Q: What does LDA give for a (111) rs-MgO/rs-ZnO SL (1 and 1 cation planes in turn, stress-free) (remark: not checked against measurements)?
A: The formation energy from 0.5 MgO (rock salt) + 0.5 ZnO (wurtzite) is 101.4 meV per formula unit.